Compound; Symmetry; System; Functional; Result
VS2; -; sheet, -3% uniaxial strain in its plane, at right angles to a shortest lattice vector; GGA-PBEsol; "⟨d_NN⟩ 2.312 Å; thickness excluding van der Waals radii 2.984 Å; shortest bond length from S to its first coordination sphere 2.312 Å; maximum first-shell S–neighbour separation r_max 2.333 Å; resulting in-plane strain in the transverse direction 0.911 %"
InGa2BP4; P3m1; -; r²SCAN; "theoretical density 4.169 g/cm^3; ⟨d_NN⟩ 2.245 Å; unit-cell edge length a 3.763 Å; unit cell dimension c 12.64 Å; first-shell ⟨d⟩ at the P site 2.304 Å"